DFT results

Calculations on the (110) surface of Th4Ir3 [I-43d] with DFT-r2SCAN yield a surface energy per unit area of 1.2 J/m2.
With DFT-r2SCAN, we obtain for the (010) surface plane of monoclinic Nb4Fe5Ni2Si [C2/m] a surface energy per unit area of 2.5 J/m2.
Calculations on the (100) surface of CsTaWN4 [I-4] with r2SCAN+rVV10 (remark: perhaps lowered by a distortion) yield a surface energy per unit area of 1.5 J/m2.
With DFT-r2SCAN, we obtain for the (001) surface plane of orthorhombic CsBaSr2Ge4 [Cmm2] a surface energy per unit area of 0.1 J/m2.